Relaxed structures from a DFT study of Co(iPr-dad)2 adsorbed on Si-terminated CoSi2(111) precovered with 4.0 CH3 per nm²

They can include metastable forms and reference structures, such as a clean host or a free molecule. Learned potentials proposed many of the starting structures, and made any amorphous part.

A slab (C22Co49H50N4Si96, net moment 0.6 μB), relaxed in rev-vdW-DF2 with the first 72 atoms held:
221
Lattice="13.1029 0 0 -6.5515 11.3475 0 0 0 32.5" pbc="T T F"
Si 4.368 0 6
Si 10.919 0 6
Si 1.092 1.891 6
Si 7.643 1.891 6
Si -2.184 3.783 6
Si 4.368 3.783 6
Si 1.092 5.674 6
Si 7.643 5.674 6
Si -2.184 7.565 6
Si 4.368 7.565 6
Si -5.46 9.456 6
Si 1.092 9.456 6
Co 2.184 0 6.772
Co 8.735 0 6.772
Co -1.092 1.891 6.772
Co 5.46 1.891 6.772
Co 2.184 3.783 6.772
Co 8.735 3.783 6.772
Co -1.092 5.674 6.772
Co 5.459 5.674 6.772
Co -4.368 7.565 6.772
Co 2.184 7.565 6.772
Co -1.092 9.456 6.772
Co 5.459 9.456 6.772
Si 0 0 7.544
Si 6.551 0 7.544
Si 3.276 1.891 7.544
Si 9.827 1.891 7.544
Si 0 3.783 7.544
Si 6.551 3.783 7.544
Si -3.276 5.674 7.544
Si 3.276 5.674 7.544
Si 0 7.565 7.544
Si 6.551 7.565 7.544
Si -3.276 9.456 7.544
Si 3.276 9.456 7.544
Si 2.184 0 9.088
Si 8.735 0 9.088
Si -1.092 1.891 9.088
Si 5.46 1.891 9.088
Si 2.184 3.783 9.088
Si 8.735 3.783 9.088
Si -1.092 5.674 9.088
Si 5.459 5.674 9.088
Si -4.368 7.565 9.088
Si 2.184 7.565 9.088
Si -1.092 9.456 9.088
Si 5.459 9.456 9.088
Co 0 0 9.861
Co 6.551 0 9.861
Co 3.276 1.891 9.861
Co 9.827 1.891 9.861
Co 0 3.783 9.861
Co 6.551 3.783 9.861
Co -3.276 5.674 9.861
Co 3.276 5.674 9.861
Co 0 7.565 9.861
Co 6.551 7.565 9.861
Co -3.276 9.456 9.861
Co 3.276 9.456 9.861
Si 4.368 0 10.633
Si 10.919 0 10.633
Si 1.092 1.891 10.633
Si 7.643 1.891 10.633
Si -2.184 3.783 10.633
Si 4.368 3.783 10.633
Si 1.092 5.674 10.633
Si 7.643 5.674 10.633
Si -2.184 7.565 10.633
Si 4.368 7.565 10.633
Si -5.46 9.456 10.633
Si 1.092 9.456 10.633
Si 0.04 0.07 12.176
Si 3.257 1.855 12.169
Si 9.866 1.961 12.177
Si -0.021 3.75 12.169
Si 6.592 3.853 12.178
Si 9.808 5.638 12.17
Si 3.315 5.746 12.177
Si 6.529 7.528 12.17
Si 0.04 7.635 12.179
Si 3.252 9.418 12.171
Si -3.233 9.524 12.178
Si -0.021 11.31 12.17
Co 10.938 0.035 12.867
Co 7.663 1.927 12.867
Co 4.39 3.82 12.866
Co 1.111 5.713 12.871
Co -2.162 7.6 12.87
Co -5.439 9.492 12.867
Co 4.379 0.016 13.147
Co 1.104 1.91 13.139
Co -2.174 3.8 13.143
Co 7.653 5.692 13.143
Co 4.375 7.582 13.155
Co 1.1 9.473 13.153
Si 8.767 0.057 13.486
Si 5.491 1.949 13.485
Si 2.217 3.843 13.48
Si -1.059 5.73 13.495
Si -4.334 7.622 13.485
Si 5.493 9.514 13.481
Si 11.979 1.837 13.768
Si 8.704 3.728 13.774
Si 5.427 5.62 13.78
Si 2.15 7.51 13.787
Si -1.125 9.398 13.784
Si -4.398 11.293 13.772
Si 7.465 1.593 15.169
Si 4.194 3.493 15.169
Si 0.927 5.384 15.178
Si -2.35 7.264 15.174
Si 7.472 9.15 15.169
Si 4.187 11.04 15.168
Si 0.868 1.502 15.449
Si 10.696 3.395 15.458
Si 7.42 5.29 15.461
Si 4.143 7.178 15.477
Si 0.869 9.071 15.474
Si -2.406 10.959 15.463
Co 1.973 3.421 15.644
Co 5.252 9.091 15.646
Co 5.242 1.534 15.655
Co -1.293 5.308 15.669
Co 8.533 7.201 15.652
Co 1.967 10.99 15.655
Co 11.78 1.491 16.07
Co 8.507 3.391 16.08
Co 5.236 5.287 16.091
Co 1.962 7.183 16.104
Co -1.316 9.064 16.097
Co -4.594 10.951 16.079
Si 9.562 1.44 16.612
Si 6.287 3.329 16.602
Si 3.01 5.21 16.634
Si -0.264 7.108 16.628
Si -3.536 9.001 16.617
Si 6.289 10.891 16.603
Si 3.106 1.61 16.659
Si -0.16 3.487 16.661
Si 9.664 5.386 16.666
Si 6.394 7.286 16.672
Si 3.119 9.185 16.673
Si -0.17 11.07 16.673
C 3.1 1.734 18.558
C -0.051 3.488 18.555
C 9.731 5.52 18.56
C 6.537 7.511 18.557
C 3.28 9.444 18.552
C -0.099 11.244 18.566
H 3.839 10.375 18.741
H 6.888 0.871 18.842
H 7.062 8.457 18.774
H 2.159 1.304 18.934
H 0.376 2.531 18.884
H 3.159 2.787 18.876
H 0.595 4.301 18.917
H -2.958 6.499 18.854
H 3.938 1.173 18.993
H -1.052 3.587 19
H 10.363 4.723 18.974
H 8.723 5.412 18.984
H 7.106 6.683 19
H 5.544 7.546 19.026
H 3.816 8.609 19.025
H 2.29 9.53 19.02
H 0.514 10.443 18.999
H -1.111 11.162 18.989
H 2.016 6.959 19.169
H 5.348 3.658 19.337
H 4.249 5.664 19.463
H -0.366 6.38 19.598
C 2.18 6.222 19.961
C 3.372 5.482 20.085
C 5.681 3.885 20.361
H 6.131 4.89 20.362
H 0.656 8.529 20.365
H 6.472 3.166 20.622
C -0.104 6.506 20.669
H -1.084 8.444 20.718
N 1.233 5.911 20.85
H 0.603 0.306 20.983
N 3.337 4.543 21.04
C -0.103 8.009 20.965
H 2.343 2.029 21.123
H -0.147 1.91 21.191
H -1.122 4.684 21.277
H -2.148 6.144 21.277
H 4.236 2.712 21.414
C 4.547 3.77 21.378
C -1.141 5.761 21.501
C 0.477 1.149 21.68
H 0.109 8.203 22.027
C 1.843 1.734 22.055
Co 1.836 4.684 22.143
H -3.627 11.205 22.104
H -0.056 0.779 22.569
H -0.952 5.885 22.577
C 2.724 0.707 22.774
N 1.693 2.978 22.831
C 5.035 4.165 22.777
H 5.352 5.22 22.781
H 2.806 7.139 22.898
H 3.685 1.149 23.073
H 5.895 3.542 23.066
H 4.237 4.038 23.521
H 2.233 0.314 23.677
H 0.479 7.122 23.801
N 1.271 5.205 23.861
C 1.124 2.92 24.045
C 2.609 7.243 23.975
H 2.594 8.315 24.224
C 1.277 6.589 24.352
H 0.833 1.978 24.513
H 3.436 6.765 24.523
C 0.922 4.172 24.637
H 0.535 4.295 25.649
C 0.992 6.741 25.844
H -0.003 6.364 26.119
H 1.028 7.806 26.11
H 1.746 6.215 26.45

A slab (C22Co49H50N4Si96, net moment 0.4 μB), relaxed in rev-vdW-DF2 with the first 72 atoms held:
221
Lattice="13.1029 0 0 -6.5515 11.3475 0 0 0 32.5" pbc="T T F"
Si 4.368 0 6
Si 10.919 0 6
Si 1.092 1.891 6
Si 7.643 1.891 6
Si -2.184 3.783 6
Si 4.368 3.783 6
Si 1.092 5.674 6
Si 7.643 5.674 6
Si -2.184 7.565 6
Si 4.368 7.565 6
Si -5.46 9.456 6
Si 1.092 9.456 6
Co 2.184 0 6.772
Co 8.735 0 6.772
Co -1.092 1.891 6.772
Co 5.46 1.891 6.772
Co 2.184 3.783 6.772
Co 8.735 3.783 6.772
Co -1.092 5.674 6.772
Co 5.459 5.674 6.772
Co -4.368 7.565 6.772
Co 2.184 7.565 6.772
Co -1.092 9.456 6.772
Co 5.459 9.456 6.772
Si 0 0 7.544
Si 6.551 0 7.544
Si 3.276 1.891 7.544
Si 9.827 1.891 7.544
Si 0 3.783 7.544
Si 6.551 3.783 7.544
Si -3.276 5.674 7.544
Si 3.276 5.674 7.544
Si 0 7.565 7.544
Si 6.551 7.565 7.544
Si -3.276 9.456 7.544
Si 3.276 9.456 7.544
Si 2.184 0 9.088
Si 8.735 0 9.088
Si -1.092 1.891 9.088
Si 5.46 1.891 9.088
Si 2.184 3.783 9.088
Si 8.735 3.783 9.088
Si -1.092 5.674 9.088
Si 5.459 5.674 9.088
Si -4.368 7.565 9.088
Si 2.184 7.565 9.088
Si -1.092 9.456 9.088
Si 5.459 9.456 9.088
Co 0 0 9.861
Co 6.551 0 9.861
Co 3.276 1.891 9.861
Co 9.827 1.891 9.861
Co 0 3.783 9.861
Co 6.551 3.783 9.861
Co -3.276 5.674 9.861
Co 3.276 5.674 9.861
Co 0 7.565 9.861
Co 6.551 7.565 9.861
Co -3.276 9.456 9.861
Co 3.276 9.456 9.861
Si 4.368 0 10.633
Si 10.919 0 10.633
Si 1.092 1.891 10.633
Si 7.643 1.891 10.633
Si -2.184 3.783 10.633
Si 4.368 3.783 10.633
Si 1.092 5.674 10.633
Si 7.643 5.674 10.633
Si -2.184 7.565 10.633
Si 4.368 7.565 10.633
Si -5.46 9.456 10.633
Si 1.092 9.456 10.633
Si 0.004 0.021 12.146
Si 6.549 0.01 12.144
Si 3.266 1.904 12.137
Si 9.842 1.908 12.148
Si -0.001 3.792 12.134
Si 6.562 3.799 12.14
Si -3.268 5.678 12.135
Si 3.288 5.675 12.144
Si 0.001 7.577 12.132
Si 6.566 7.564 12.144
Si -3.269 9.472 12.132
Si 3.284 9.455 12.134
Co 4.368 0.031 13.011
Co 10.928 0.009 12.992
Co 1.087 1.926 13.025
Co 7.655 1.917 12.998
Co -2.167 3.803 13.043
Co 4.383 3.796 12.997
Co 1.107 5.701 12.998
Co 7.663 5.689 13.041
Co -2.173 7.595 13.003
Co 4.394 7.574 12.994
Co -5.443 9.486 12.998
Co 1.106 9.476 12.998
Si 2.176 0.024 13.545
Si 8.736 0.005 13.529
Si 5.456 1.903 13.548
Si 2.193 3.794 13.539
Si -1.089 5.696 13.523
Si -4.349 7.577 13.53
Si 2.196 7.573 13.524
Si -1.092 9.469 13.533
Si 5.467 9.454 13.539
Si 12.006 1.89 13.59
Si 8.745 3.78 13.566
Si 5.465 5.662 13.578
Si 7.237 1.237 15.214
Si 3.986 6.931 15.234
Si 7.305 8.797 15.217
Si 3.988 10.677 15.222
Si 0.72 1.276 15.289
Si 4.019 3.126 15.281
Si 10.541 3.13 15.298
Si 0.675 5.023 15.253
Si 7.285 4.979 15.284
Si -2.555 6.917 15.299
Si 0.722 8.768 15.252
Si -2.601 10.696 15.268
Co -1.493 4.999 15.608
Co 1.801 6.877 15.644
Co 8.343 6.878 15.642
Co -1.479 8.802 15.641
Co 5.066 1.209 15.694
Co 1.809 3.146 15.655
Co 8.336 3.071 15.703
Co 5.103 8.788 15.698
Co -4.777 10.684 15.664
Co 1.785 10.673 15.668
Co 11.616 1.208 15.762
Co 5.086 5.017 15.755
Si 6.203 6.92 16.449
Si -0.392 10.671 16.419
Si 9.44 1.211 16.461
Si 2.878 5.022 16.458
Si 6.182 10.686 16.476
Si 2.871 1.233 16.635
Si 9.446 4.999 16.611
Si -0.394 6.884 16.614
Si -3.668 8.784 16.617
Si 2.892 8.789 16.599
Si -0.389 3.14 16.65
Si 6.201 3.111 16.707
H 7.629 1.222 18.354
C 2.706 1.254 18.534
C -0.369 3.191 18.549
C 9.314 4.971 18.493
C -0.323 6.967 18.513
C -3.678 8.849 18.517
C 2.966 8.849 18.491
H 5.017 2.447 18.651
H 4.718 4.991 18.685
H 1.686 0.93 18.794
C 5.908 3.104 18.766
H 8.264 5.144 18.779
H -0.054 7.986 18.829
H 3.622 9.678 18.803
H 2.859 2.267 18.938
H -1.368 3.457 18.925
H 0.357 3.936 18.91
H 9.61 3.987 18.886
H 0.431 6.265 18.9
H -3.327 7.897 18.942
H 3.382 7.907 18.877
H -4.701 9.047 18.876
H 1.966 8.998 18.924
H -3.014 9.652 18.871
H 3.41 0.561 19.015
H -0.096 2.206 18.953
H -3.159 5.745 18.953
H -1.3 6.717 18.952
H 5.451 0.276 19.207
C 5.455 4.411 19.248
H 5.582 7.298 19.159
H 0.273 10.507 19.346
C 7.396 1.253 19.439
C 6.41 0.111 19.718
N 6.847 2.577 19.717
H 9.436 1.822 19.938
H 9.133 0.063 19.96
H 7.109 7.249 20.067
C 8.702 1.045 20.202
H 3.455 6.074 20.191
C 6.016 7.284 20.172
N 5.952 4.81 20.386
H 5.744 8.229 20.666
H 6.222 0.002 20.795
H 8.638 5.864 20.901
C 5.501 6.093 20.979
H 4.651 2.154 21.201
H 10.573 4.303 21.22
C 3.981 6.109 21.158
H 8.528 1.095 21.289
Co 6.996 3.514 21.272
H -2.049 6.014 21.367
H 3.671 7.03 21.673
C -2.644 5.211 21.828
H 3.654 5.246 21.757
C 8.985 5.622 21.916
H 5.959 6.117 21.978
H 3.646 1.176 22.302
C 4.412 1.964 22.255
N 8.14 4.5 22.359
H -3.745 7.71 22.364
H 6.017 0.584 22.604
H 3.993 2.887 22.686
N 6.734 2.526 22.833
H -2.228 5.013 22.827
C 8.801 6.864 22.795
H 7.742 7.15 22.866
C 5.657 1.537 23.035
C 8.35 3.973 23.574
H 9.178 6.692 23.814
C 7.523 2.89 23.861
H 9.099 4.364 24.265
H 4.454 0.575 24.538
C 5.3 1.274 24.498
H 7.486 2.406 24.836
H 4.999 2.205 25.005
H 6.127 0.82 25.062

A slab (C22Co49H50N4Si96, net moment 0.5 μB), relaxed in rev-vdW-DF2 with the first 72 atoms held:
221
Lattice="13.1029 0 0 -6.5515 11.3475 0 0 0 32.5" pbc="T T F"
Si 4.368 0 6
Si 10.919 0 6
Si 1.092 1.891 6
Si 7.643 1.891 6
Si -2.184 3.783 6
Si 4.368 3.783 6
Si 1.092 5.674 6
Si 7.643 5.674 6
Si -2.184 7.565 6
Si 4.368 7.565 6
Si -5.46 9.456 6
Si 1.092 9.456 6
Co 2.184 0 6.772
Co 8.735 0 6.772
Co -1.092 1.891 6.772
Co 5.46 1.891 6.772
Co 2.184 3.783 6.772
Co 8.735 3.783 6.772
Co -1.092 5.674 6.772
Co 5.459 5.674 6.772
Co -4.368 7.565 6.772
Co 2.184 7.565 6.772
Co -1.092 9.456 6.772
Co 5.459 9.456 6.772
Si 0 0 7.544
Si 6.551 0 7.544
Si 3.276 1.891 7.544
Si 9.827 1.891 7.544
Si 0 3.783 7.544
Si 6.551 3.783 7.544
Si -3.276 5.674 7.544
Si 3.276 5.674 7.544
Si 0 7.565 7.544
Si 6.551 7.565 7.544
Si -3.276 9.456 7.544
Si 3.276 9.456 7.544
Si 2.184 0 9.088
Si 8.735 0 9.088
Si -1.092 1.891 9.088
Si 5.46 1.891 9.088
Si 2.184 3.783 9.088
Si 8.735 3.783 9.088
Si -1.092 5.674 9.088
Si 5.459 5.674 9.088
Si -4.368 7.565 9.088
Si 2.184 7.565 9.088
Si -1.092 9.456 9.088
Si 5.459 9.456 9.088
Co 0 0 9.861
Co 6.551 0 9.861
Co 3.276 1.891 9.861
Co 9.827 1.891 9.861
Co 0 3.783 9.861
Co 6.551 3.783 9.861
Co -3.276 5.674 9.861
Co 3.276 5.674 9.861
Co 0 7.565 9.861
Co 6.551 7.565 9.861
Co -3.276 9.456 9.861
Co 3.276 9.456 9.861
Si 4.368 0 10.633
Si 10.919 0 10.633
Si 1.092 1.891 10.633
Si 7.643 1.891 10.633
Si -2.184 3.783 10.633
Si 4.368 3.783 10.633
Si 1.092 5.674 10.633
Si 7.643 5.674 10.633
Si -2.184 7.565 10.633
Si 4.368 7.565 10.633
Si -5.46 9.456 10.633
Si 1.092 9.456 10.633
Si 0.011 0.018 12.14
Si 3.259 1.884 12.131
Si -0.022 3.808 12.146
Si -0.001 7.584 12.138
Si -3.269 9.47 12.134
Si 3.309 9.457 12.149
Si 0.001 11.327 12.143
Si 9.84 1.913 12.159
Si 6.572 3.799 12.159
Si 3.296 5.69 12.158
Si 9.8 5.679 12.163
Si 6.58 7.545 12.164
Co 7.652 1.883 12.887
Co 4.372 3.78 12.896
Co 4.385 0.029 12.984
Co 10.944 0.033 13.022
Co 1.088 1.941 13.007
Co 1.104 5.717 13.001
Co -2.18 7.608 12.996
Co 4.427 7.558 13.046
Co -5.425 9.49 13.014
Co 1.125 9.472 12.991
Co 10.884 3.826 13.06
Co 7.643 5.651 13.098
Si 2.192 0.04 13.532
Si 5.478 1.908 13.53
Si 2.203 3.806 13.522
Si -1.094 5.71 13.545
Si 2.212 7.582 13.542
Si 5.486 9.473 13.543
Si 8.742 0.017 13.556
Si -1.087 1.924 13.564
Si -4.36 7.573 13.588
Si -1.077 9.473 13.553
Si 8.681 3.695 13.716
Si 5.43 5.589 13.692
Si 7.384 1.439 15.171
Si 4.08 3.281 15.196
Si 0.757 1.314 15.317
Si 10.596 3.191 15.316
Si 0.718 5.074 15.268
Si 7.313 5.089 15.347
Si -2.491 7.05 15.291
Si 4.013 6.96 15.295
Si 0.792 8.877 15.273
Si 7.321 8.895 15.286
Si 4.044 10.725 15.29
Si -2.523 10.831 15.269
Co -4.702 10.759 15.641
Co 11.652 1.266 15.686
Co 5.167 1.364 15.718
Co 1.86 3.199 15.654
Co -1.461 5.092 15.68
Co 1.824 6.934 15.661
Co 5.119 8.819 15.666
Co -1.409 8.934 15.71
Co 1.843 10.799 15.737
Co 8.406 6.986 15.774
Co 5.135 5.111 16.006
Co 8.437 3.238 16.056
Si -0.317 10.828 16.446
Si 2.906 5.073 16.538
Si 2.958 1.329 16.605
Si 9.509 1.299 16.576
Si -0.335 3.187 16.62
Si 9.537 5.166 16.579
Si -0.34 6.989 16.622
Si 6.248 7.035 16.554
Si 2.931 8.855 16.61
Si 6.221 10.734 16.631
Si 6.233 3.204 16.659
Si -3.606 8.912 16.657
C 2.982 1.4 18.503
C -0.394 3.211 18.515
C -0.289 7.057 18.525
C 2.927 8.842 18.505
C 6.176 10.699 18.536
C -3.554 8.908 18.558
H 3.369 2.377 18.828
H -1.447 3.248 18.832
H 3.622 0.609 18.922
H 1.969 1.287 18.912
H 5.826 1.606 18.949
H 0.068 2.306 18.935
H 0.133 4.093 18.909
H 0.553 6.458 18.904
H -1.223 6.663 18.949
H 3.367 7.902 18.874
H -3.115 7.962 18.908
H -0.166 8.098 18.86
H 1.897 8.926 18.875
H -2.938 9.74 18.933
H 3.513 9.688 18.89
H 6.251 9.658 18.886
H 5.232 11.131 18.901
H -4.571 8.999 18.969
H -6.093 11.271 18.964
H 7.947 0.549 19.226
H 4.848 4.006 19.325
H 5.073 6.27 19.276
H -2.994 5.685 19.534
H 6.774 6.653 19.603
C 6.191 2.295 19.716
H 9.19 4.193 19.841
C 5.684 3.598 19.897
C 5.775 6.586 20.064
C 7.837 0.663 20.324
C 9.852 4.94 20.303
H -0.549 10.826 20.315
H 5.477 7.591 20.402
H 9.839 1.486 20.511
N 7.167 1.954 20.558
H -2.325 4.442 20.631
H 0.93 9.889 20.651
H 3.19 11.064 20.726
C 0.423 10.849 20.832
C 9.234 0.669 20.935
N 6.306 4.289 20.857
H 3.644 5.121 21.098
H 8.273 6.135 21.112
C 5.769 5.608 21.239
H -2.859 7.475 21.418
C 9.165 5.616 21.493
C 4.37 5.47 21.85
Co 7.479 3.272 21.881
H 0.234 10.94 21.911
H 9.192 0.81 22.026
H 6.441 5.985 22.025
C -3.032 6.663 22.139
H 4.024 6.443 22.23
N 8.676 4.572 22.411
H -2.048 6.249 22.408
H 4.381 4.751 22.682
H 5.462 1.719 22.818
H -3.491 7.097 23.04
N 7.88 2.505 23.548
C 9.373 4.252 23.512
H 7.474 0.468 23.64
H 10.237 4.822 23.85
C 5.653 1.573 23.892
H 5.09 0.689 24.227
C 7.148 1.388 24.161
C 8.89 3.118 24.177
H 5.277 2.456 24.43
H 9.283 2.783 25.137
C 7.412 1.195 25.653
H 8.459 0.933 25.864
H 6.787 0.371 26.026
H 7.156 2.102 26.222

A slab (C22Co49H50N4Si96, net moment 1.1 μB), relaxed in rev-vdW-DF2 with the first 72 atoms held:
221
Lattice="13.1029 0 0 -6.5515 11.3475 0 0 0 32.5" pbc="T T F"
Si 4.368 0 6
Si 10.919 0 6
Si 1.092 1.891 6
Si 7.643 1.891 6
Si -2.184 3.783 6
Si 4.368 3.783 6
Si 1.092 5.674 6
Si 7.643 5.674 6
Si -2.184 7.565 6
Si 4.368 7.565 6
Si -5.46 9.456 6
Si 1.092 9.456 6
Co 2.184 0 6.772
Co 8.735 0 6.772
Co -1.092 1.891 6.772
Co 5.46 1.891 6.772
Co 2.184 3.783 6.772
Co 8.735 3.783 6.772
Co -1.092 5.674 6.772
Co 5.459 5.674 6.772
Co -4.368 7.565 6.772
Co 2.184 7.565 6.772
Co -1.092 9.456 6.772
Co 5.459 9.456 6.772
Si 0 0 7.544
Si 6.551 0 7.544
Si 3.276 1.891 7.544
Si 9.827 1.891 7.544
Si 0 3.783 7.544
Si 6.551 3.783 7.544
Si -3.276 5.674 7.544
Si 3.276 5.674 7.544
Si 0 7.565 7.544
Si 6.551 7.565 7.544
Si -3.276 9.456 7.544
Si 3.276 9.456 7.544
Si 2.184 0 9.088
Si 8.735 0 9.088
Si -1.092 1.891 9.088
Si 5.46 1.891 9.088
Si 2.184 3.783 9.088
Si 8.735 3.783 9.088
Si -1.092 5.674 9.088
Si 5.459 5.674 9.088
Si -4.368 7.565 9.088
Si 2.184 7.565 9.088
Si -1.092 9.456 9.088
Si 5.459 9.456 9.088
Co 0 0 9.861
Co 6.551 0 9.861
Co 3.276 1.891 9.861
Co 9.827 1.891 9.861
Co 0 3.783 9.861
Co 6.551 3.783 9.861
Co -3.276 5.674 9.861
Co 3.276 5.674 9.861
Co 0 7.565 9.861
Co 6.551 7.565 9.861
Co -3.276 9.456 9.861
Co 3.276 9.456 9.861
Si 4.368 0 10.633
Si 10.919 0 10.633
Si 1.092 1.891 10.633
Si 7.643 1.891 10.633
Si -2.184 3.783 10.633
Si 4.368 3.783 10.633
Si 1.092 5.674 10.633
Si 7.643 5.674 10.633
Si -2.184 7.565 10.633
Si 4.368 7.565 10.633
Si -5.46 9.456 10.633
Si 1.092 9.456 10.633
Si 0.011 0.018 12.139
Si 3.26 1.885 12.13
Si -0.023 3.809 12.146
Si 0 7.586 12.139
Si -3.269 9.471 12.134
Si 3.308 9.456 12.149
Si 0.001 11.328 12.142
Si 9.84 1.915 12.159
Si 6.571 3.802 12.159
Si 3.295 5.692 12.159
Si 9.799 5.68 12.163
Si 6.577 7.545 12.164
Co 7.653 1.886 12.886
Co 4.372 3.782 12.895
Co 4.385 0.029 12.984
Co 10.945 0.033 13.019
Co 1.089 1.942 13.007
Co 1.102 5.718 13
Co -2.181 7.609 12.996
Co -5.426 9.491 13.014
Co 1.126 9.473 12.997
Co 10.884 3.827 13.058
Co 7.641 5.654 13.097
Co 4.424 7.558 13.05
Si 2.192 0.041 13.529
Si 8.743 0.02 13.549
Si 5.477 1.91 13.527
Si 2.202 3.808 13.521
Si -1.095 5.711 13.543
Si 5.485 9.474 13.542
Si -1.087 1.925 13.562
Si -4.361 7.574 13.588
Si 2.21 7.581 13.55
Si -1.077 9.474 13.554
Si 8.681 3.699 13.713
Si 5.429 5.591 13.694
Si 7.38 1.438 15.169
Si 4.079 3.282 15.197
Si 0.756 1.313 15.316
Si 10.595 3.193 15.312
Si 0.718 5.074 15.268
Si 7.315 5.09 15.347
Si -2.494 7.047 15.292
Si 4.009 6.959 15.301
Si 0.789 8.874 15.279
Si 7.318 8.893 15.285
Si 4.043 10.724 15.286
Si -2.525 10.83 15.269
Co -4.704 10.757 15.636
Co 11.651 1.266 15.684
Co 5.165 1.364 15.714
Co 1.861 3.197 15.65
Co -1.462 5.092 15.676
Co 1.821 6.935 15.677
Co 5.116 8.818 15.664
Co -1.412 8.933 15.71
Co 1.84 10.797 15.725
Co 8.404 6.985 15.772
Co 5.136 5.11 16.008
Co 8.436 3.237 16.051
Si -0.319 10.828 16.445
Si 2.905 5.071 16.541
Si 2.956 1.327 16.606
Si 9.509 1.297 16.562
Si -0.335 3.186 16.615
Si 9.536 5.165 16.597
Si -0.349 6.986 16.626
Si 6.247 7.033 16.555
Si 2.929 8.861 16.618
Si 6.22 10.733 16.628
Si 6.235 3.203 16.658
Si -3.609 8.911 16.657
C 2.964 1.379 18.504
C -0.384 3.23 18.51
C -0.358 7.024 18.53
C 2.928 8.874 18.514
C 6.176 10.692 18.531
C -3.565 8.897 18.556
H 3.354 2.347 18.848
H -1.418 3.422 18.834
H 3.593 0.577 18.92
H 1.944 1.271 18.898
H 5.801 1.781 18.87
H -0.053 2.272 18.937
H 0.266 4.031 18.894
H 0.446 6.386 18.929
H -1.326 6.654 18.9
H -3.21 7.916 18.901
H 3.46 7.989 18.895
H -0.212 8.053 18.895
H 1.895 8.863 18.89
H 6.242 9.649 18.877
H -2.886 9.675 18.939
H 3.429 9.78 18.885
H 5.235 11.129 18.895
H -4.573 9.066 18.965
H -6.089 11.256 18.963
H 7.866 0.775 19.099
H 4.63 4.084 19.222
H 5.769 6.715 19.217
C 6.154 2.534 19.58
C 5.476 3.75 19.827
H 9.859 2.028 19.86
H 3.537 5.769 20.006
C 7.948 1.045 20.172
H 7.165 6.781 20.318
C 6.07 6.856 20.269
H 9.984 0.323 20.378
N 7.209 2.299 20.373
C 9.419 1.258 20.51
H 9.513 5.156 20.466
H 5.767 7.867 20.584
N 5.962 4.469 20.834
H 1.307 10.315 20.804
H -0.282 11.13 20.765
H -1.162 5.166 20.898
C 3.881 5.854 21.049
C 0.784 11.263 21.005
C 5.408 5.793 21.15
H -2.588 7.305 21.226
H -1.837 3.584 21.361
H 3.521 6.82 21.435
C 9.862 5.249 21.51
H 9.528 1.582 21.558
C -1.832 4.655 21.604
H 3.41 5.049 21.634
Co 7.349 3.555 21.757
H 8.845 7.154 21.832
C -3.245 6.732 21.896
H 7.426 0.143 22.078
H 5.699 5.987 22.196
N 8.883 4.502 22.32
H 4.7 2.459 22.462
H -1.411 4.782 22.613
H -2.883 6.865 22.927
H 5.57 1.067 23.149
C 4.989 1.963 23.402
N 7.016 3.355 23.591
C 9.113 4.33 23.629
H 4.618 4.675 23.792
H 4.073 1.65 23.924
H 10.037 4.655 24.111
C 5.795 2.915 24.279
C 8.072 3.709 24.335
C 4.962 4.135 24.687
H 6.103 2.381 25.2
H 4.078 3.822 25.261
H 5.552 4.828 25.303
H 8.097 3.533 25.414
